First-principles data

1. trigonal selenium (#152): LDA mass per unit volume 5.695 g/cm3, avg. NN distance rNN 2.451 Å, lattice parameter a 3.942 Å, lattice constant c 5.133 Å, ⟨d⟩ from the Se site to its 2 NNs 2.451 Å [experiment: a = 4.35, c = 4.95 Å (286 K); Se (phase not stated): density = 4.79 g/cm³ (given as specific gravity)]
2. cubic Li3WBr6 (#225): PBEsol mass per unit volume 4.285 g/cm3, avg. NN distance rNN 2.739 Å, lattice parameter a 10.20 Å, ⟨d⟩ from the Br site to its 2 NNs 2.549 Å
3. hexagonal LuGaGe (#187): PBE mass per unit volume 8.756 g/cm3, avg. NN distance rNN 2.674 Å, lattice parameter a 4.246 Å, lattice constant c 3.854 Å, ⟨d⟩ from the Lu site to its 12 NNs 3.118 Å
4. RuCo3PdSi10 (Imm2): r2SCAN mass per unit volume 5.426 g/cm3, avg. NN distance rNN 2.310 Å, lattice parameter a 3.799 Å, unit-cell parameter b 5.547 Å, lattice constant c 19.32 Å, ⟨d⟩ from the Pd site to its 8 NNs 2.474 Å